amorphous SiO2 with 4.1 OH per nm², band of the O-H stretch of hydrogen-bonded OH bonded to Si (mixed with the O-H stretch of weakly hydrogen-bonded OH bonded to Si; the higher in wavenumber of 2 such; one mode per cell) at the reacting site before the step O-H* + O-Si(nPr)Cl2* → (O)2Si(nPr)Cl* + HCl (earlier: Si(nPr)Cl3 binds at O-H and loses Cl as HCl), 1.5 nm² cell; rev-vdW-DF2 (remark: not checked against measurements; one small patch, and a learned potential made the glass); infrared intensity (per cell, field normal to the surface) 150 km/mol
amorphous In-Ga oxide (In:Ga = 1:5), Ga atom (with a share of the trapped electrons; neighbours O at 1.85, 1.86 and 1.92 Å; nearest metal Ga at 2.44 Å; 4.18 Å from the defect) at interstitial H (charge -1; as a hydroxyl; nearest metals Ga at 2.6 Å, Ga at 2.6 Å, Ga at 2.7 Å, Ga at 2.8 Å and Ga at 3.0 Å); LAK ΔSCF on r²SCAN geometries (remark: not checked against measurements; a learned potential made the glass; metals trap two of the electrons, and in HSE06 such forms are almost never as stable as charge +1; includes a lasting rearrangement of the glass; without the cell's charged background, about 0.2 eV higher per unit of positive charge); core-level Ga 2p binding-energy shift (relative to its element's mean in the defect-free film) -0.49 eV
TS of the protolysis Ta(CH3)Cl4(g) + HCl(g) → TaCl5(g) + CH4(g), singlet path; ωB97X-D3(BJ); H-C distance (forming bond) 1.59 Å; H-C Mayer bond order (forming bond) 0.20
MoOCl4* → MoCl4* + O* on Mo(321) precovered with 7.2 Cl/nm², 1.11 nm² cell; rev-vdW-DF2 (remark: this method missed its lab check on clean surfaces' barriers; the layer rearranges into a higher form than its reference, and a lower one may exist; the clean surface's value is doubtful; further bonds break past the saddle); energy of the transition state less that on the clean surface, both relative to the gas 3.73 eV